Simulation summary

ωB97X-D3(BJ) predicts that gaseous Ge(GeH3)Cl3⁺ (doublet, cation of: trichloro(germyl)germane) has a zero-point vibrational energy (ZPVE) of 0.751 eV, a lowest harmonic vibrational frequency of 51 cm-1 and an ω_max (harmonic) of 2274 cm-1.

ωB97X-D3(BJ) predicts that gaseous TiCpCl2⁺ (singlet, cation of: dichloro(cyclopentadienyl)titanium) has a zero-point vibrational energy (ZPVE) of 2.412 eV.

ωB97X-D3(BJ) gives gaseous GaMe2(SiMe3)⁺ (doublet, cation of: dimethyl(trimethylsilyl)gallium) a zero-point vibrational energy (ZPVE) of 4.994 eV.

ωB97X-D3(BJ) gives gaseous Zn(SiMe3)⁺ (singlet, cation of: (trimethylsilyl)zinc) a zero-point vibrational energy (ZPVE) of 3.049 eV.

ωB97X-D3(BJ) predicts that gaseous InMe(hfac) (name: (hexafluoroacetylacetonato)(methyl)indium) has a zero-point vibrational energy (ZPVE) of 2.789 eV.

ωB97X-D3(BJ) gives gaseous Ag(allyl)⁻ (doublet, anion of: (allyl)silver) a zero-point vibrational energy (ZPVE) of 1.843 eV.

ωB97X-D3(BJ) predicts that gaseous ZrCp2Me2⁻ (doublet, anion of: bis(cyclopentadienyl)dimethylzirconium) has a zero-point vibrational energy (ZPVE) of 6.448 eV.

ωB97X-D3(BJ) predicts that gaseous GaMe2(NHtBu) (name: (tert-butylamido)dimethylgallium) has a zero-point vibrational energy (ZPVE) of 5.747 eV.

ωB97X-D3(BJ) predicts that gaseous SnCl2(PMe3) (name: dichloro(trimethylphosphine)tin) has a zero-point vibrational energy (ZPVE) of 3.200 eV.

ωB97X-D3(BJ) predicts that gaseous SiCl2(OMe2) (name: dichloro(dimethyl ether)silicon) has a zero-point vibrational energy (ZPVE) of 2.348 eV.

ωB97X-D3(BJ) predicts that gaseous OsOF⁺ (singlet, cation of: fluorooxoosmium) (remark: a ground state's spin is unsure) has a zero-point vibrational energy (ZPVE) of 0.129 eV.

ωB97X-D3(BJ) predicts that gaseous RuBr2(CO)2 (name: dibromodicarbonylruthenium) has a zero-point vibrational energy (ZPVE) of 0.523 eV, a lowest harmonic vibrational frequency of 53 cm-1 and an ω_max (harmonic) of 2204 cm-1.